Calculated properties

When randomly placed Al atoms on Cu sites in Cu2Al3 (P-3m1) (6.0 per 100 lattice sites, or 15% of the Cu sites) is calculated with DFT-PBEsol (remark: a cell changed shape, which a film might not allow; it may no longer have this structure), the DOS at E_F is 0.30 states/(eV atom). When randomly placed Mo atoms on Ni sites in NiSi (Pnma) (6.2 per 100 lattice sites, or 12% of the Ni sites) is calculated with r²SCAN on PBEsol geometries (remark: a cell changed shape, which a film might not allow), the DOS at E_F is 0.31 states/(eV atom).